DFT results

low quartz (SiO₂), C–vacancy complex (C(Si)–V(Si)), charge -3, spin 1/2, about C1 symmetry, nucleus: O with 1 Si at 1.60 Å, with the most spin
functional: hybrid DFT (HSE06)
remark: HSE06, which gave the structure, may spread the hole too far
a_iso(¹⁷O): -84.0 MHz
uniaxial hyperfine constant b of the oxygen-17 nucleus (A∥ = a + 2b): -93.7 MHz
¹⁷O nuclear quadrupole coupling e²Qq/h: -9.81 MHz
asymmetry parameter of the electric-field-gradient (EFG) tensor: 0.65
Voronoi spin population of the atom: 0.608 electrons
spin-up minus spin-down s occupation in the atom's PAW sphere: 0.014 electrons